{"compound": "BaFeS2O8", "space_group": "P-3", "system": "neutral Cu interstitial, 36-atom cell", "method": "HISS", "remark": "doubtful", "theoretical widest DOS gap near the Fermi level EF [eV]": 3.711}
{"compound": "Mn-Fe-Ni compound MnFe3Ni", "space_group": "R3m", "system": "(11-20)-oriented surface, 4.8 Å thick film", "method": "r²SCAN", "remark": "doubtful", "E_vac − EF [eV]": 4.05}